First-principles data

Q: What does rev-vdW-DF2 give for dissociation of adsorbed CH3C(CH)CH3 into adsorbed CH3C(C)CH3 and an adsorbed H atom on Al-terminated γ-TiAl(110) (remark: not checked against measurements)?
A: The reaction energy for separately adsorbed reactants and products is -0.48 eV.

Q: What does r²SCAN+rVV10//rev-vdW-DF2 give for the Si(CH3)3(OH)* fragmentation step giving Si(CH3)3* + OH* on an Ru(0001) slab (remark: not checked against measurements)?
A: The reaction energy for separately adsorbed reactants and products is -0.13 eV.

Task: estimate the rev-vdW-DF2//r²SCAN+rVV10 result for the reaction O-[C4H12NSi]* + MoO2Cl2 → O-MoOCl2(O[C4H12NSi])* at a full inhibitor layer of bis(dimethylamino)dimethylsilane (bound by SiMe2(NMe2)2 + H* → SiC4H12N* + C2H7N; 2.3 per nm²), less one molecule per cell, on hydroxylated monoclinic ZrO2(-111), with 4.5 bridging OH per nm² (1.33 nm² cell) (remark: not checked against measurements; other bonds change too).
Answer: adsorbed-product state energy with respect to the isolated reactants -0.51 eV

Task: estimate the optB88-vdW//r²SCAN+rVV10 result for the reaction O-[C3H9Si]* + Mo(NtBu)2(NMe2)2 → O-Mo(NtBu)2(NMe2)* + [C3H9Si]NMe2 (Mo(NtBu)2(NMe2)2 = bis(tert-butylimido)bis(dimethylamido)molybdenum) at a full inhibitor layer of (dimethylamino)trimethylsilane (bound by SiMe3(NMe2) + H* → SiC3H9* + C2H7N; 2.8 per nm²) on a-SiO2 slab with 4.1 surface OH per nm² (slab cell with a surface area of 1.45 nm²) (remark: not checked against measurements; one patch of a glass that a learned potential made; the slab has a lower form).
Answer: adsorbed-product state energy with respect to the isolated reactants 0.95 eV and reaction energy from the separated reactants to the separated products -0.04 eV

Q: What does RPBE//rev-vdW-DF2 give for the reaction Al(iPr-amd)I* → Al(iPr-amd)* + I* on Al/Co-terminated CoAl(110) (iPr-amd: N,N'-diisopropylacetamidinate) (remark: this method puts whole depositions too far uphill; a bond is so stretched that an adsorbate may be little more than its pieces)?
A: The reaction energy for separately adsorbed reactants and products is -0.02 eV.

Q: What does optB88-vdW//r²SCAN+rVV10 give for the reaction [C4H9O3P]H* + MoCl5 → [C4H9O3P]MoCl4* + HCl at a full inhibitor layer of butylphosphonic acid (bound by BuPO3H2 + OH* → PC4H10O3* + H2O; 1.4 per nm²), less one molecule per cell, on amorphous WO3 with 4.1 × 10¹⁴ OH/cm² (model of W native oxide) (slab cell with a surface area of 1.46 nm²) (remark: not checked against measurements; one patch of a glass that a learned potential made)?
A: The reaction energy from the separated reactants to the separated products is -0.18 eV.

Q: What does r²SCAN+rVV10 give for the reaction Si(nPr)(OMe)3 → Si(nPr)(OMe)2* + OMe* (Si(nPr)(OMe)3 = trimethoxy(propyl)silane) on bare TiSi2 (C54) (001) (slab cell with a surface area of 1.57 nm²) (remark: not checked against measurements; other bonds change too; the slab has a lower form)?
A: The adsorbed-product state energy with respect to the isolated reactants is -2.15 eV.

Q: What does rev-vdW-DF2//r²SCAN+rVV10 give for the reaction HfCp2Me2 → Hf(C5H5)2Me* + Me* (HfCp2Me2 = bis(cyclopentadienyl)dimethylhafnium) on clean Pt(111) (slab cell with a surface area of 1.07 nm²) (remark: not checked against measurements; its electronic state is in doubt)?
A: The adsorbed-product state energy with respect to the isolated reactants is -2.67 eV.

Task: estimate the rev-vdW-DF2 result for Ni/Si-terminated NiSi(111): SiH3OC(CH3)(CHC(CH3)(O))* -> acac* + SiH3* (acac: acetylacetonate) (remark: not checked against measurements; a lower, chelated state may have been missed).
Answer: reaction energy for separately adsorbed reactants and products -0.83 eV

Q: What does rev-vdW-DF2 give for the reaction Si3H8* + Br* → SiH3SiH2SiH2* + HBr* on Si-terminated Mo3Si(110) (remark: not checked against measurements; an adsorbate has partly split)?
A: The reaction energy for separately adsorbed reactants and products is 0.92 eV.

Q: What does r²SCAN+rVV10//rev-vdW-DF2 give for H2O(a) → OH(a) + H(a) on the Rh(111) surface with a preadsorbed chlorine density of 7.0 atoms/nm² (lateral cell area: 1.01 nm²) (remark: not checked against measurements; the slab's lower magnetic state isn't used)?
A: The reaction energy for separately adsorbed reactants and products is 1.01 eV.

Q: What does r²SCAN+rVV10 give for the reaction MeSH → CH3S* + H* (by C-H scission; MeSH = methanethiol) on bare W(110) (1.13 nm² cell) (remark: not checked against measurements)?
A: The adsorbed-product state energy with respect to the isolated reactants is -2.35 eV.